[DFT (PBEsol)] Ca2 Ga4 Ni1 Rh3 in P4̄m2, #115, neutral gallium vacancy defect (site 2 of 3), 30-atom cell: electronic DOS in a window of about ±0.4 eV centered on the Fermi energy = 0.435 states/eV per atom
[TM] Hf6InPb in P-6m2: electronic DOS in a window of about ±0.4 eV centered on the Fermi energy = 0.767 states/eV per atom
[HISS] CaRh4P3 in P4/mmm, neutral Rh vacancy, 32-atom cell: electronic DOS in a window of about ±0.4 eV centered on the Fermi energy = 0.263 states/eV per atom
[r2SCAN meta-GGA] N5 Nb3 Ta2 in Cm, #8: electronic DOS in a window of about ±0.4 eV centered on the Fermi energy = 0.092 states/eV per atom
[SCAN] Y5Ge3 in P63/mcm: electronic DOS in a window of about ±0.4 eV centered on the Fermi energy = 0.541 states/eV per atom
[SCAN+rVV10] C2 Hf4 N5 Zr3 in I4mm, #107: electronic DOS in a window of about ±0.4 eV centered on the Fermi energy = 0.261 states/eV per atom
[DFT-LDA] Sb6S2Se2Te5 in P-1 (remark: doubtful): electronic DOS in a window of about ±0.4 eV centered on the Fermi energy = 0.120 states/eV per atom
[r2SCAN meta-GGA] Ru2CuAl in P4/mmm: electronic DOS in a window of about ±0.4 eV centered on the Fermi energy = 0.830 states/eV per atom
[DFT (PBEsol)] Ge3 Rh1 Y3 in P1̄, #2: electronic DOS in a window of about ±0.4 eV centered on the Fermi energy = 0.565 states/eV per atom
[HSE06 hybrid DFT] Ba5 Ca1 in P4/mmm, #123, neutral barium vacancy defect (next to 8 Ba), 24-atom cell: electronic DOS in a window of about ±0.4 eV centered on the Fermi energy = 1.301 states/eV per atom
[AM05] NiIn2Te4 in I-4, neutral Te-on-In antisite (site 1 of 2), 35-atom cell: electronic DOS in a window of about ±0.4 eV centered on the Fermi energy = 0.703 states/eV per atom
[r2SCAN meta-GGA] Al2 Cu1 Zr1 in P4/mmm, #123, neutral zirconium-on-copper antisite, 32-atom cell: electronic DOS in a window of about ±0.4 eV centered on the Fermi energy = 0.359 states/eV per atom